crystal	symmetry	functional	mean Ga–neighbor distance (11 nearest neighbors) [Å]	mean Zn–neighbor distance (11 nearest neighbors) [Å]
monoclinic MnZn6Ga6	C2/m, no. 12	r2SCAN meta-GGA	2.793	2.772